Relaxed structures from a DFT study of interstitial Cu at the Ga core of the 90° Shockley partial in GaSb (F-43m)

They can include metastable forms and reference structures, such as a clean host or a free molecule. Learned potentials proposed many of the starting structures, and made any amorphous part.

The defect in the dipole's cell (CuGa288Sb288, charge +1), relaxed in r2SCAN:
577
Lattice="21.2393 -21.3152 0.0118 23.7565 21.3152 -0.032 0 0 17.3492" pbc="T T T"
Sb 22.115 -18.206 0.011
Ga 24.588 -17.305 0.01
Sb 24.485 -14.65 0.007
Sb 16.973 -14.637 0.011
Ga 19.483 -13.75 0.013
Ga 26.95 -13.715 0.001
Sb 11.88 -11.1 0.023
Sb 19.445 -11.087 0.011
Sb 26.919 -11.075 -0.001
Ga 21.955 -10.206 0.007
Sb 29.428 -7.566 -0.005
Sb 21.987 -7.546 0.009
Ga 24.495 -6.655 0.004
Ga 31.919 -6.704 0.017
Ga 9.291 -6.636 0.026
Ga 16.991 -6.647 0.001
Sb 31.967 -4.054 0.016
Sb 9.202 -3.971 0.015
Sb 17.122 -3.987 0.003
Sb 24.616 -3.995 0.004
Ga 4.142 -3.104 0.019
Ga 19.672 -3.105 0.004
Ga 27.126 -3.098 -0.005
Sb 20.021 -0.459 0.003
Ga 1.221 0.452 0.03
Ga 8.51 0.46 0.044
Sb 22.859 3.106 -0.002
Sb 38.349 3.062 0.005
Sb 15.525 3.238 0.004
Ga 25.383 4.012 -0.003
Ga 40.844 4.018 -0.01
Ga 18.006 4.059 0.003
Sb 33.097 6.602 0.024
Sb 18.068 6.689 0.006
Sb 25.5 6.668 -0.001
Ga 28.021 7.546 0.003
Ga 35.627 7.519 -0.005
Ga 20.553 7.566 -0.002
Sb 13.124 10.18 -0.018
Sb 20.574 10.211 0.002
Sb 28.059 10.209 -0.001
Ga 15.608 11.044 0.026
Ga 23.06 11.108 -0.007
Ga 30.576 11.09 0.014
Sb 23.02 13.763 -0.01
Sb 30.545 13.76 -0.002
Ga 18.053 14.572 -0.015
Ga 25.511 14.655 -0.012
Sb 25.404 17.312 -0.02
Ga 20.401 18.182 -0.017
Sb 3.765 -0.449 0.094
Ga 33.074 3.908 0.07
Sb 15.582 13.68 0.067
Ga 34.467 -3.264 0.189
Ga 14.983 0.677 0.338
Sb 34.986 -0.684 0.695
Ga 12.719 0.67 1.373
Sb 37.624 -0.658 1.918
Sb 13.251 -3.869 2.033
Sb 11.879 3.148 2.03
Sb 30.627 -11.1 2.143
Ga 13.171 -6.559 2.105
Ga 15.88 -3.041 2.149
Sb 31.106 -0.5 2.122
Ga 26.286 0.461 2.093
Ga 42.509 0.473 2.138
Ga 7.018 4.062 2.123
Ga 14.288 4.15 2.135
Ga 9.414 7.589 2.095
Sb 21.651 17.288 2.149
Ga 24.118 18.195 2.147
Sb 18.385 -18.191 2.178
Ga 20.874 -17.291 2.181
Sb 20.75 -14.639 2.177
Sb 28.186 -14.617 2.151
Ga 15.656 -13.796 2.181
Ga 23.243 -13.754 2.173
Sb 15.651 -11.106 2.175
Sb 23.201 -11.099 2.171
Ga 33.126 -10.289 2.159
Ga 10.621 -10.168 2.196
Ga 18.176 -10.209 2.182
Ga 25.69 -10.202 2.171
Sb 33.114 -7.664 2.165
Sb 25.716 -7.551 2.171
Sb 10.632 -7.469 2.184
Sb 18.214 -7.536 2.19
Ga 20.743 -6.658 2.179
Ga 28.211 -6.675 2.162
Sb 5.453 -3.97 2.194
Sb 20.873 -3.995 2.188
Sb 28.305 -4.019 2.164
Ga 38.004 -3.273 2.168
Ga 30.799 -3.157 2.188
Ga 23.4 -3.093 2.17
Ga 7.96 -3.024 2.229
Sb 16.43 -0.428 2.249
Sb 23.736 -0.444 2.151
Ga 5.072 0.46 2.244
Ga 18.921 0.451 2.205
Sb 4.587 3.102 2.167
Sb 19.156 3.105 2.175
Sb 26.639 3.107 2.153
Ga 36.933 3.858 2.167
Ga 21.652 4.004 2.171
Ga 29.209 3.967 2.161
Sb 29.296 6.642 2.163
Sb 36.884 6.568 2.157
Sb 21.765 6.658 2.167
Sb 14.353 6.758 2.17
Ga 31.84 7.502 2.206
Ga 16.848 7.561 2.175
Ga 24.262 7.563 2.167
Sb 16.854 10.192 2.189
Sb 24.303 10.222 2.166
Sb 31.866 10.198 2.18
Ga 19.33 11.087 2.171
Ga 26.807 11.115 2.165
Sb 19.289 13.732 2.169
Sb 26.783 13.778 2.161
Ga 21.762 14.635 2.16
Ga 29.289 14.68 2.17
Sb 23.771 20.853 2.155
Ga 35.588 -6.817 2.276
Sb 34.288 3.008 2.292
Sb 35.561 -4.187 2.376
Sb 7.668 -0.359 2.402
Ga 33.551 0.442 2.612
Sb 12.689 -0.388 3.887
Ga 12.076 -2.977 4.244
Sb 41.225 -0.465 4.243
Ga 29.875 0.447 4.242
Ga 38.651 0.451 4.2
Ga 10.669 4.112 4.226
Sb 10.656 6.738 4.248
Sb 22.124 -18.202 4.348
Ga 24.598 -17.302 4.349
Sb 24.479 -14.654 4.342
Sb 16.969 -14.649 4.344
Ga 19.48 -13.76 4.344
Ga 26.955 -13.764 4.335
Sb 19.447 -11.099 4.344
Sb 26.906 -11.12 4.335
Ga 29.388 -10.254 4.319
Ga 14.393 -10.162 4.334
Ga 21.955 -10.215 4.34
Sb 21.99 -7.556 4.341
Sb 29.382 -7.623 4.33
Sb 14.412 -7.467 4.311
Ga 31.882 -6.851 4.333
Ga 24.492 -6.657 4.337
Sb 31.883 -4.235 4.33
Sb 24.613 -4.001 4.334
Ga 4.111 -3.116 4.35
Ga 27.118 -3.108 4.329
Sb 3.751 -0.458 4.346
Sb 27.387 -0.454 4.304
Ga 1.243 0.461 4.324
Sb 15.441 3.103 4.277
Sb 22.873 3.107 4.335
Sb 38.318 3.095 4.32
Sb 8.202 3.234 4.319
Ga 17.928 3.988 4.335
Ga 25.399 4.008 4.325
Ga 40.84 4.006 4.307
Sb 18.037 6.64 4.341
Sb 25.516 6.672 4.328
Ga 20.526 7.533 4.334
Ga 35.628 7.505 4.336
Ga 13.129 7.601 4.336
Ga 28.039 7.562 4.327
Sb 13.119 10.222 4.34
Sb 20.56 10.184 4.333
Sb 28.087 10.235 4.328
Ga 23.045 11.093 4.334
Ga 30.609 11.142 4.338
Sb 23.009 13.748 4.33
Sb 30.618 13.832 4.328
Ga 18.053 14.595 4.347
Ga 25.497 14.641 4.326
Sb 25.383 17.297 4.317
Ga 20.408 18.2 4.313
Sb 11.881 -11.109 4.356
Ga 16.96 -6.611 4.356
Ga 9.384 -6.501 4.36
Sb 39.217 -4.073 4.362
Sb 17.056 -3.938 4.37
Sb 9.412 -3.789 4.359
Ga 19.631 -3.084 4.353
Sb 20.004 -0.44 4.423
Ga 15.17 0.435 4.396
Ga 22.552 0.457 4.36
Sb 30.436 3.063 4.358
Sb 33.091 6.592 4.407
Ga 15.62 11.031 4.366
Sb 15.603 13.657 4.407
Ga 34.292 -3.291 4.542
Ga 33.057 3.896 4.467
Ga 8.785 0.669 4.672
Sb 33.803 -0.697 5.067
Ga 11.067 0.659 5.67
Sb 31.153 -0.672 6.262
Sb 37.665 -0.505 6.433
Ga 42.488 0.457 6.417
Sb 11.819 3.14 6.37
Ga 9.426 7.575 6.437
Sb 18.357 -18.204 6.512
Ga 20.854 -17.306 6.515
Sb 20.737 -14.65 6.517
Sb 28.186 -14.61 6.517
Ga 23.233 -13.766 6.513
Ga 15.703 -13.742 6.512
Sb 15.674 -11.07 6.499
Sb 23.189 -11.111 6.512
Sb 30.631 -11.105 6.485
Ga 33.117 -10.252 6.52
Ga 10.621 -10.171 6.523
Ga 18.196 -10.196 6.51
Ga 25.679 -10.219 6.501
Sb 25.697 -7.57 6.507
Sb 33.109 -7.627 6.53
Sb 10.633 -7.473 6.523
Sb 18.231 -7.534 6.507
Ga 20.756 -6.657 6.509
Ga 28.192 -6.713 6.501
Ga 13.168 -6.555 6.499
Sb 28.256 -4.07 6.504
Sb 5.426 -4.004 6.508
Sb 20.884 -4 6.506
Sb 13.222 -3.863 6.498
Ga 30.745 -3.273 6.479
Ga 37.962 -3.17 6.509
Ga 23.411 -3.098 6.505
Ga 7.917 -3.046 6.502
Sb 23.759 -0.452 6.517
Ga 26.266 0.479 6.495
Sb 4.591 3.116 6.506
Sb 19.13 3.094 6.507
Sb 26.62 3.122 6.504
Ga 14.304 4.006 6.459
Ga 21.642 3.991 6.499
Ga 29.17 4.006 6.497
Ga 37.04 3.988 6.526
Ga 7.035 4.073 6.514
Sb 14.331 6.654 6.483
Sb 21.759 6.65 6.502
Sb 29.281 6.669 6.506
Sb 36.95 6.657 6.503
Ga 16.817 7.525 6.51
Ga 24.262 7.548 6.497
Ga 31.817 7.543 6.542
Sb 16.842 10.166 6.532
Sb 24.3 10.207 6.499
Sb 31.858 10.225 6.515
Ga 19.325 11.057 6.503
Ga 26.805 11.096 6.497
Sb 19.297 13.703 6.5
Sb 26.773 13.758 6.492
Ga 21.76 14.642 6.495
Ga 29.277 14.652 6.49
Sb 21.654 17.3 6.487
Ga 24.124 18.207 6.485
Sb 23.796 20.868 6.459
Ga 35.596 -6.805 6.58
Sb 35.568 -4.175 6.649
Ga 15.818 -3.008 6.56
Sb 7.33 -0.431 6.593
Ga 4.849 0.456 6.55
Ga 18.697 0.454 6.582
Sb 34.52 3.061 6.636
Sb 16.097 -0.351 6.733
Ga 35.239 0.489 6.946
Sb 11.049 -0.416 8.171
Ga 30.141 0.45 8.544
Sb 14.443 -7.511 8.647
Ga 11.701 -2.999 8.557
Sb 27.556 -0.457 8.596
Sb 41.384 -0.467 8.624
Ga 38.902 0.435 8.552
Sb 30.474 3.092 8.636
Ga 10.684 4.092 8.555
Sb 10.648 6.716 8.605
Ga 13.133 7.557 8.647
Sb 22.115 -18.206 8.685
Ga 24.589 -17.306 8.681
Sb 24.486 -14.65 8.681
Sb 16.972 -14.636 8.686
Ga 19.482 -13.749 8.688
Ga 26.951 -13.716 8.673
Sb 11.881 -11.097 8.695
Sb 19.444 -11.086 8.685
Sb 26.919 -11.076 8.673
Ga 14.403 -10.192 8.673
Ga 21.954 -10.206 8.681
Ga 29.412 -10.211 8.654
Sb 29.428 -7.567 8.67
Sb 21.986 -7.546 8.683
Ga 24.494 -6.655 8.678
Ga 31.919 -6.704 8.691
Ga 9.299 -6.624 8.689
Ga 16.984 -6.647 8.68
Sb 31.968 -4.054 8.691
Sb 39.207 -4.102 8.654
Sb 9.207 -3.959 8.689
Sb 17.11 -3.985 8.675
Sb 24.616 -3.995 8.678
Ga 4.14 -3.102 8.687
Ga 19.663 -3.106 8.679
Ga 27.126 -3.098 8.669
Sb 20.021 -0.459 8.679
Ga 8.587 0.443 8.731
Ga 1.222 0.451 8.704
Ga 22.534 0.459 8.661
Sb 8.265 3.117 8.652
Sb 22.858 3.106 8.672
Sb 38.349 3.062 8.679
Sb 15.52 3.242 8.672
Ga 33.074 3.909 8.744
Ga 25.383 4.012 8.672
Ga 40.844 4.019 8.664
Ga 18.003 4.059 8.676
Sb 33.097 6.603 8.698
Sb 18.068 6.69 8.679
Sb 25.5 6.669 8.673
Ga 28.022 7.548 8.677
Ga 35.627 7.521 8.669
Ga 20.552 7.566 8.672
Sb 13.125 10.183 8.657
Sb 20.574 10.211 8.676
Sb 28.061 10.211 8.673
Ga 15.609 11.046 8.7
Ga 23.06 11.108 8.667
Ga 30.578 11.095 8.686
Sb 15.583 13.681 8.742
Sb 23.02 13.763 8.664
Sb 30.551 13.765 8.669
Ga 18.053 14.573 8.659
Ga 25.51 14.656 8.661
Sb 25.404 17.312 8.653
Ga 20.401 18.182 8.657
Sb 3.764 -0.448 8.764
Ga 34.467 -3.264 8.863
Ga 14.997 0.676 9.003
Sb 34.986 -0.684 9.37
Ga 12.671 0.71 9.901
Sb 37.624 -0.658 10.592
Sb 13.242 -3.846 10.683
Sb 11.875 3.159 10.7
Sb 28.186 -14.617 10.824
Ga 23.243 -13.754 10.846
Sb 15.651 -11.105 10.848
Sb 23.201 -11.099 10.845
Sb 30.627 -11.101 10.819
Ga 33.126 -10.289 10.834
Ga 25.69 -10.202 10.845
Sb 33.114 -7.664 10.84
Sb 25.716 -7.551 10.844
Ga 28.211 -6.675 10.836
Ga 13.167 -6.546 10.776
Sb 28.306 -4.019 10.838
Ga 38.004 -3.273 10.842
Ga 23.401 -3.093 10.843
Ga 15.881 -3.036 10.827
Sb 31.106 -0.5 10.797
Sb 23.736 -0.444 10.827
Ga 26.286 0.461 10.768
Ga 42.508 0.472 10.812
Sb 4.588 3.103 10.839
Sb 19.155 3.107 10.847
Sb 26.639 3.107 10.827
Ga 36.934 3.858 10.841
Ga 21.652 4.005 10.844
Ga 29.21 3.967 10.835
Ga 7.02 4.062 10.784
Ga 14.287 4.152 10.806
Sb 29.296 6.642 10.837
Sb 36.884 6.568 10.831
Sb 21.764 6.659 10.841
Sb 14.352 6.759 10.842
Ga 9.415 7.587 10.768
Ga 16.848 7.562 10.848
Ga 24.262 7.563 10.841
Sb 24.302 10.221 10.84
Ga 19.33 11.087 10.845
Ga 26.806 11.114 10.839
Sb 19.289 13.733 10.844
Sb 26.781 13.777 10.834
Ga 21.762 14.635 10.834
Ga 29.287 14.678 10.837
Sb 21.65 17.287 10.824
Ga 24.117 18.194 10.82
Sb 23.769 20.853 10.828
Sb 18.385 -18.192 10.852
Ga 20.874 -17.292 10.854
Sb 20.75 -14.64 10.851
Ga 15.656 -13.796 10.856
Ga 10.621 -10.169 10.867
Ga 18.177 -10.209 10.857
Sb 10.632 -7.469 10.851
Sb 18.214 -7.536 10.864
Ga 20.744 -6.659 10.855
Sb 5.444 -3.972 10.866
Sb 20.875 -3.996 10.859
Ga 30.8 -3.157 10.862
Ga 7.948 -3.025 10.89
Sb 16.424 -0.424 10.926
Ga 5.067 0.46 10.915
Ga 18.919 0.454 10.878
Ga 31.84 7.502 10.88
Sb 16.854 10.193 10.863
Sb 31.866 10.198 10.852
Ga 35.588 -6.818 10.951
Sb 34.288 3.009 10.966
Sb 35.561 -4.187 11.051
Sb 7.658 -0.362 11.059
Ga 33.551 0.442 11.287
Sb 12.68 -0.344 12.511
Ga 12.037 -3.023 12.88
Sb 41.225 -0.465 12.918
Ga 29.876 0.447 12.917
Ga 38.65 0.451 12.875
Sb 15.445 3.113 12.948
Ga 10.668 4.107 12.907
Sb 10.657 6.734 12.923
Sb 22.123 -18.202 13.022
Ga 24.596 -17.301 13.02
Sb 16.969 -14.651 13.018
Sb 24.478 -14.653 13.016
Ga 19.481 -13.762 13.018
Ga 26.954 -13.762 13.006
Sb 11.881 -11.11 13.028
Sb 19.448 -11.101 13.017
Sb 26.905 -11.118 13.008
Ga 29.389 -10.255 12.994
Ga 14.393 -10.164 13.008
Ga 21.957 -10.216 13.015
Sb 21.992 -7.557 13.015
Sb 29.382 -7.623 13.004
Sb 14.414 -7.463 12.977
Ga 31.882 -6.852 13.008
Ga 24.494 -6.657 13.011
Ga 16.966 -6.611 13.033
Ga 9.371 -6.524 13.024
Sb 31.883 -4.235 13.005
Sb 39.217 -4.074 13.036
Sb 24.614 -4.001 13.007
Sb 17.068 -3.938 13.039
Sb 9.381 -3.813 13.026
Ga 4.107 -3.117 13.023
Ga 19.641 -3.083 13.025
Ga 27.118 -3.108 13.003
Sb 3.747 -0.459 13.017
Sb 27.388 -0.454 12.978
Ga 1.239 0.461 12.998
Ga 22.551 0.457 13.034
Sb 22.873 3.107 13.008
Sb 30.436 3.063 13.032
Sb 38.318 3.095 12.994
Sb 8.194 3.244 12.992
Ga 17.934 3.991 13.009
Ga 25.399 4.007 12.999
Ga 40.84 4.004 12.981
Sb 18.038 6.642 13.016
Sb 25.515 6.671 13.002
Ga 20.527 7.534 13.009
Ga 35.629 7.503 13.01
Ga 13.129 7.599 13.01
Ga 28.038 7.559 13.001
Sb 13.118 10.221 13.015
Sb 20.56 10.185 13.008
Sb 28.083 10.231 13.002
Ga 15.619 11.03 13.041
Ga 23.045 11.093 13.009
Ga 30.606 11.135 13.011
Sb 23.008 13.748 13.004
Sb 30.605 13.823 13
Ga 18.053 14.594 13.022
Ga 25.497 14.64 13
Sb 25.381 17.296 12.992
Ga 20.408 18.199 12.988
Sb 20.001 -0.437 13.097
Ga 15.17 0.449 13.07
Ga 33.057 3.895 13.142
Sb 33.091 6.591 13.081
Sb 15.603 13.656 13.082
Ga 34.292 -3.291 13.217
Ga 8.732 0.673 13.326
Sb 33.803 -0.697 13.742
Ga 11.016 0.724 14.291
Cu 12.039 -1.492 14.899
Sb 31.153 -0.672 14.936
Sb 37.665 -0.506 15.108
Ga 42.488 0.456 15.092
Sb 11.827 3.142 15.059
Ga 14.32 4.004 15.139
Ga 9.427 7.572 15.114
Sb 23.796 20.868 15.135
Sb 18.358 -18.204 15.187
Ga 20.854 -17.307 15.189
Sb 20.738 -14.651 15.191
Sb 28.183 -14.603 15.191
Ga 23.233 -13.767 15.188
Ga 15.704 -13.745 15.186
Sb 15.676 -11.073 15.171
Sb 23.19 -11.111 15.187
Sb 30.632 -11.107 15.16
Ga 33.117 -10.253 15.196
Ga 10.619 -10.187 15.198
Ga 18.198 -10.2 15.184
Ga 25.679 -10.219 15.176
Sb 25.698 -7.57 15.181
Sb 33.109 -7.628 15.205
Sb 10.605 -7.488 15.198
Sb 18.236 -7.537 15.18
Ga 20.761 -6.658 15.182
Ga 28.192 -6.712 15.175
Ga 13.143 -6.622 15.172
Sb 28.256 -4.069 15.178
Sb 5.418 -4.01 15.183
Sb 20.889 -4 15.179
Sb 13.262 -3.889 15.185
Ga 30.745 -3.273 15.154
Ga 37.962 -3.171 15.184
Ga 7.911 -3.065 15.18
Ga 23.415 -3.099 15.179
Ga 15.857 -2.998 15.232
Sb 23.76 -0.451 15.191
Ga 4.835 0.457 15.224
Ga 26.267 0.479 15.169
Sb 4.586 3.117 15.181
Sb 19.132 3.096 15.183
Sb 26.62 3.121 15.179
Ga 21.643 3.991 15.174
Ga 29.17 4.004 15.171
Ga 37.04 3.987 15.201
Ga 7.025 4.081 15.188
Sb 14.328 6.652 15.159
Sb 21.758 6.65 15.177
Sb 29.279 6.667 15.18
Sb 36.95 6.656 15.177
Ga 16.817 7.523 15.186
Ga 24.261 7.547 15.172
Ga 31.816 7.538 15.217
Sb 16.841 10.164 15.207
Sb 24.299 10.206 15.173
Sb 31.853 10.219 15.19
Ga 19.325 11.056 15.178
Ga 26.804 11.093 15.172
Sb 19.297 13.702 15.175
Sb 26.769 13.755 15.167
Ga 21.76 14.641 15.171
Ga 29.273 14.646 15.167
Sb 21.654 17.3 15.162
Ga 24.124 18.206 15.161
Ga 35.596 -6.805 15.255
Sb 35.568 -4.175 15.324
Sb 7.316 -0.448 15.25
Ga 18.696 0.457 15.257
Sb 34.52 3.061 15.311
Sb 16.088 -0.341 15.41
Ga 35.239 0.488 15.621
Sb 11.027 -0.417 17.002
Ga 30.141 0.449 17.219
Ga 38.902 0.435 17.227
Ga 10.685 4.084 17.244
Ga 14.405 -10.2 17.344
Ga 29.412 -10.211 17.328
Sb 14.449 -7.517 17.325
Sb 39.207 -4.103 17.329
Ga 11.704 -3.039 17.292
Sb 27.556 -0.457 17.271
Sb 41.384 -0.468 17.299
Ga 22.534 0.46 17.334
Sb 8.256 3.131 17.325
Sb 30.474 3.091 17.311
Sb 10.647 6.71 17.282
Ga 13.131 7.554 17.325
